melt-quenched amorphous InGaZnO4 (quench rate 3 K/ps), O atom (bonded to 3 In; to 3 In and 1 Zn without the defect; 2.19 Å from the defect) at an O vacancy (charge +2; the missing O was bonded to 2 In, 1 Ga and 1 Zn; nearest metals In at 2.0 Å, Zn at 2.1 Å, Ga at 2.3 Å, In at 2.8 Å and In at 2.8 Å) / HSE06 on r2SCAN geometries (remark: such values missed their lab check; a learned potential made the glass; includes a lasting rearrangement of the glass) / nuclear quadrupole coupling constant C_Q of ¹⁷O 5.55 MHz
bixbyite In2O3, interstitial Mn atom (Mn_i), in the lowest-lying minimum on its diffusion path / PBEsol (remark: the supercell may bias an open shell's anisotropy; not checked against measurements) / min eig(P_ij), elastic dipole tensor, q = +2, E_F − E_VBM = 0 (positive for expansion) 9.4 eV / middle of the three eigenvalues of the elastic dipole P, charge state q = +2, Fermi level pinned at the VBM, P > 0 for expansion 9.4 eV / largest principal value of the elastic dipole tensor in charge state +2 with the Fermi level at the VBM (positive for lattice expansion) 13.0 eV
H3PO4-mediated Y–O bond scission in the Y2O3 model cluster Y(OH)F(H2O)-OY(OH)2(H2O) in water, 1 M etchant, 3 more waters treated explicitly, bond from the metal to the incoming group forms first / LC-ωPBE-D3(BJ)/SMD//B3LYP-D4 (remark: this method missed its lab check; in ωB97M-V/SMD it lies below a neighboring minimum, so is no barrier from that side; includes the metal's uptake of water; the metal may hold too few waters; forms with a further bridge, which can be much lower, were left out) / ΔG‡ for H transfer via TS3 measured from the separated reactants at 25 °C -148.2 kJ mol⁻¹
Pca2₁ HfO2 with 3.12% Sc on cation sites and 1.56% F on anion sites, fully relaxed (zero stress), one Hf31ScO63F SQS realization, single ferroelectric domain, Voigt axes 1 ∥ long lattice vector and 3 ∥ P counted from fluorite / r2SCAN+rVV10 (remark: not checked against measurements) / piezoelectric strain coefficient d33 -2.0 pm/V / piezoelectric strain coefficient d31 -2.5 pm/V / piezoelectric strain coefficient d32 -1.9 pm/V / piezoelectric strain coefficient d15 -2.4 pm/V / piezoelectric strain coefficient d24 6.3 pm/V / effective piezoelectric coefficient d33,f of a clamped film along c -3.31 pm/V
reaction Ru(dmbd)(CO)3* → Ru(CO)3* + dmbd* on Ru(0001) precovered with 1.3 dmbd per nm², 1.59 nm² cell, dmbd: 2,3-dimethylbutadiene / harmonic transition-state theory on r2SCAN+rVV10//rev-vdW-DF2 (remark: the same calculation in rev-vdW-DF2 missed its lab check on clean surfaces' barriers; a lower path may have been missed; only an estimate, as no saddle converged; may be too fast, as any rise to the separated fragments isn't counted) / log10 of the reactive sticking probability at 300 °C, assuming no blocking by the layer 0.0
substitutional I at the Rh site 2.3 Å below the Al/Rh-terminated RhAl(110) surface / rev-vdW-DF2 (remark: this method missed its lab check on pure metals; metastable, as a structure with a displaced host atom lies over 1 eV lower) / substitution energy of I for Rh (I referenced to gas-phase HI minus ½ H2, Rh to solid Rh) 5.34 eV / energy of segregation from the corresponding site 4.3 Å deep to this site (negative if favorable) -1.43 eV
Pca2₁ ZrO2 with 3.12% Te on the cation sites, all stresses relaxed to zero, one SQS model Zr31TeO64, homogeneous (not domain-wall) switching with polar and spacer layers swapped / r2SCAN+rVV10 (remark: not checked against measurements; the band's highest image may be no saddle; another path to the same state is lower) / polarization switching barrier 114.1 meV per formula unit
the Σ33 (714)[11-2] symmetric tilt grain boundary in fcc Cu / r2SCAN / minimum Cu-Cu distance 2.24 angstrom
isolated system of two neutral tellurium atoms, lowest electronic state found, relative to the separated-atom limit / scalar-relativistic ωB97M-V (remark: not checked against measurements) / pair potential V(r) at r = 0.35 Å 9777.5 eV / pair potential V(r) at r = 0.4 Å 6861.3 eV / pair potential V(r) at r = 0.45 Å 4962.6 eV / pair potential V(r) at r = 0.5 Å 3672.8 eV / pair potential V(r) at r = 0.6 Å 2071.6 eV / pair potential V(r) at r = 0.7 Å 1227.2 eV
gaseous GaH3(NMe3)⁺, doublet, cation of: trihydrido(trimethylamine)gallium / ωB97X-D3(BJ) / shortest Ga–H bond length (central atom to ligand) 1.534 angstrom / longest Ga(center)–H(ligand) distance 1.663 angstrom / Ga–N distance 1.999 angstrom / smallest H–Ga–H bond angle 58 degrees / widest H–Ga–H angle 130 degrees / minimum bond angle θ(H–Ga–N) 106 degrees
amorphous indium gallium oxide with an atomic In:Ga ratio of 1:1, O atom (bonded to 4 In at 2.18 to 2.35 Å), pristine structure from quench run 1 / r2SCAN (remark: such values missed their lab check; a learned potential made the glass) / nuclear quadrupole coupling constant C_Q of ¹⁷O 1.78 MHz / asymmetry parameter η of the electric field gradient tensor 0.66
Si4O5N2 glass, reaction Si-O + NH3 → Si-NH2 + H-O of one molecule with one Si-O bond, TS, one typical site with d(Si–O) = 1.62 Å and ∠Si–O–Si = 124° before reaction, attacked Si bound to 3 O + 1 N, leaving O to 2 Si / r2SCAN+rVV10 (remark: a learned potential made the glass; the attacked bond doesn't fully break) / imaginary frequency ν‡ with the rest of the glass network frozen 132 cm-1 / Si···O separation of the attacked centre and the leaving atom 1.84 angstrom / internuclear distance r between the attacked silicon and the nitrogen of the attacking molecule 1.79 angstrom / interatomic distance between the reacting molecule's N and the migrating H 1.99 angstrom / distance between the leaving O and the transferred H 0.98 angstrom